First-principles data

Cs18Ti4O17 (space group P-1) was studied in DFT (r2SCAN), where its crystal density equals 4.69 g/cm^3, its energy above the convex hull of competing phases equals 12 meV per atom and its atomization energy per atom equals 4.15 eV per atom.
Within DFT (r2SCAN), TcCoB (space group Pnma, no. 62) is found to have a crystal density of 9.53 g/cm^3, an energy above the convex hull of competing phases of 18 meV per atom, an atomization energy per atom of 5.96 eV per atom and a density of states at the Fermi level of 0.67 per eV per atom.
SnO2 (space group Pnma) was studied in DFT (r2SCAN), where its crystal density equals 6.34 g/cm^3 and its atomization energy per atom equals 4.75 eV per atom. In experiments on SnO2 (phase not stated), the density is 6950 kg/m³ (tetragonal). In experiments on SnO2 (tetragonal, P42/mnm), the cohesive energy is 4.7372 eV per atom (0 K).
Within DFT (r2SCAN), the (010) face of Cu2NiSiS4 (space group Fmm2, no. 42) is found to have a r2SCAN-calculated energy of nondissociative adsorption of H2 of -0.17 eV.
NiTi9O15 (space group P-1, no. 2) was studied in DFT (r2SCAN), where its crystal density equals 4.72 g/cm^3, its energy above the convex hull of competing phases equals 85 meV per atom, its atomization energy per atom equals 6.60 eV per atom and its density of states at the Fermi level equals 0.25 per eV per atom.
Within DD-r²SCANH with spin-orbit coupling, LaAgAlTaO6 (space group P4/nmm, no. 129) is found to have a calculated E_g of 5.34 eV.
Within DFT (r2SCAN), the (104) face of ThCu2Ge2 (space group I4/mmm, no. 139) is found to have a surface energy σ of 1.11 J m⁻².
OsGe2 (space group C2/m) was studied in DFT (LDA), where its formation enthalpy equals -0.13 eV per atom.
Within DFT (r2SCAN), the (001) face of Zr2MoCN (space group P4/nmm, no. 129) is found to have an E_vac − E_F of 3.48 eV.
Within derived from HSE06, and from a hydrogen-like model (on r²SCAN's band mass), and from the study of a defect (r²SCAN, against HSE06's band edges), a P atom occupying a Si lattice site (P(Si)) in ordered Ge0.0625Si0.9375 (space group P1, no. 1) is found to have an ionized donor formation energy with the Fermi level at the conduction band minimum of 0.83 eV.
Within DFT (r2SCAN), Hf3SiC2 (space group P63/mmc) is found to have a compression modulus of 190 GPa.
The (110) surface of Pb3SnTe4 (space group Pm-3m) was studied in RPBE, where its hydrogen adsorption energy calculated with the RPBE functional equals 1.27 eV.
HfTa2SiB4 (space group P-6m2, no. 187) was studied in DFT (PBEsol), where its magnetic moment per atom equals 0.00 μ_B/atom.
Within r²SCAN+rVV10, CaHgSn2As2 (space group P-3m1, no. 164) is found to have an atomic volume of 26.4 Å³/atom.
Ni5BeGe3 (space group P63/mcm, no. 193) was studied in DFT (r2SCAN), where its atomic volume equals 11.3 Å³/atom.
HfW7 (space group Im-3m) was studied in DFT (r2SCAN), where its calculated E_g equals 0.00 eV.
Sc2Se3 (space group Fddd, no. 70) was studied in DFT (r2SCAN), where its compression modulus equals 52 GPa.
Within DFT (r2SCAN), CrIr3 (space group P63/mmc, no. 194) is found to have a largest site-resolved magnetic moment of 1.94 μ_B, a saturation magnetization of 0.21 T, a spin polarization ratio at the Fermi energy (absolute value) of 45 % and a lowest energy among non-FM spin configurations, referenced to FM of 35 meV per magnetic atom.
Within DFT (r2SCAN), Rh7AsP3 (space group R3m, no. 160) is found to have a compression modulus of 199 GPa.
Pd4Ag4Au (space group I4/mmm, no. 139) was studied in DFT (r2SCAN), where its shear modulus equals 42 GPa and its Young's modulus equals 114 GPa.
TeO3 (space group R-3c, no. 167) was studied in the study of doping limits (r²SCAN, against HSE06's band edges), where its p-type dopability limit above the valence band edge equals 1.03 eV and its n-type Fermi-level pinning position below the conduction band edge equals -2.05 eV.
KLiO (space group P4/nmm, no. 129) was studied in r²SCAN+rVV10, where its shear modulus equals 31 GPa and its Young's modulus equals 78 GPa.
Within r²SCAN+rVV10, the (110) face of Lu4Pd3 (space group I4/mmm, no. 139) is found to have a surface energy σ of 1.35 J m⁻².
The (100) surface of As4S4 (space group C2/c) was studied in r²SCAN+rVV10, where its surface energy σ equals 0.17 J m⁻².
Within DFT (r2SCAN), HfAu2 (space group I4/mmm, no. 139) (ISPIN = 1) is found to have a shear modulus of 33.5 GPa and a Young's modulus of 94.4 GPa.
YMoN2 (space group Pnma, no. 62) was studied in DFT (r2SCAN), where its formation enthalpy equals -1.31 eV per atom.
Rb2Ba4Ti2O9 (space group I4/m, no. 87) was studied in DFT (r2SCAN), where its formation enthalpy equals -2.92 eV per atom.
Within r²SCAN+rVV10, the (100) face of Ag3TaTe4 (space group P-43m, no. 215) (against: TiO2) is found to have an ionization potential (semilocal DFT) of 4.47 eV and an electron affinity χ from a semilocal functional of 3.05 eV.
Within r²SCAN+D4, BiGeSe2I (space group C2/m, no. 12) is found to have a compression modulus of 25 GPa.
The (10-12) face of Zr5Pb3O (space group P63/mcm, no. 193) was studied in DFT (r2SCAN), where its surface energy σ equals 1.18 J m⁻².
Within r²SCAN+rVV10, Ge2Te3 (space group P-31m) is found to have an exfoliation energy normalised by in-plane area of 21.8 meV Å⁻² and an exfoliation energy excluding the vdW contribution of 6.8 meV Å⁻².
LaBiSbI3 (space group P3, no. 143) was studied in hybrid DFT (HSE06), where its calculated minimum direct band gap equals 1.45 eV and its calculated SOC-corrected band gap equals 0.48 eV.